At the r²SCAN level, tantalum diselenide (space group P6<sub>3</sub>/mmc, #194) shows a DOS within ~0.2 eV of E<sub>F</sub> of 0.771 states/eV per atom. According to GGA-PBE, InGa<sub>2</sub>AlSb<sub>4</sub> (space group Cm, #8) has a Voigt–Reuss–Hill shear modulus of 25.35 GPa, a polycrystalline Young's modulus (Hill) of 63.53 GPa, a highest Γ-point phonon frequency of the simulation cell of 293.9 cm⁻¹, an energy of mixing ΔE<sub>mix</sub> (reference states: Ga<sub>3</sub>AlSb<sub>4</sub> and In<sub>3</sub>AlSb<sub>4</sub>, both in space group Cm) of 7.630 meV per atom, a polycrystalline Poisson's ratio ν (Hill average) of 0.253 and an empirical Vickers hardness estimate of 3.828 GPa. According to SCAN, an ultrathin sheet of ScBi<sub>2</sub>SbTe<sub>6</sub> (space group Cm, #8) (2 layers) (remark: doubtful) has a VBM depth below vacuum of 4.62 eV. According to HSE06@PBE, a neutral O interstitial in GaAlN2 (space group P3m1) (48-atom cell) has a theoretical largest energy gap near the Fermi level of 4.020 eV and a theoretical energy of the lowest unoccupied state relative to the highest occupied state of 4.020 eV. According to r²SCAN, a neutral interstitial H atom (H<sub>i</sub>) in GeSi<sub>3</sub>C<sub>3</sub>Sn (space group R3m, #160) (32-atom cell, from the pure elements) has a formation enthalpy of 0.72 eV. According to HSE06@PBE, the (11-20) surface of Na3LiS4 (space group P-6m2) (4.3 Å film) has a VBM depth below vacuum of 4.56 eV. At the GGA-PBEsol level, the (100) surface of GaAlSb<sub>2</sub> (space group P-4m2, #115) (10.9 Å film) shows an average nearest-neighbor distance of 2.647 Å, a separation of the film's two opposite outermost atomic planes of 9.226 Å and a closest atom–atom distance of 2.616 Å. At the HSE06@PBE level, a (101) thin film of platinum(II) sulfide (about 9 Å thick, with Se for the outermost S) shows a theoretical min. direct gap of 0.995 eV. At the LDA level, SrPbNb<sub>2</sub>O<sub>6</sub> (space group Fm-3m, #225) (remark: doubtful: it includes the strain energy of another functional's geometry) shows an enthalpy of formation of -2.77 eV per atom. At the HSE06@PBE level, 2H-tungsten disulfide shows a theoretical E<sub>gap</sub> of 1.47 eV. Measurements on it find a band gap of 1.3 eV (2H, indirect). At the r²SCAN level, Sc<sub>3</sub>AlInN<sub>5</sub> (space group Cmcm, #63) shows an enthalpy of formation of -1.50 eV per atom. According to LDA, LiSrSb (space group Pnma) has an enthalpy of formation of -1.03 eV per atom.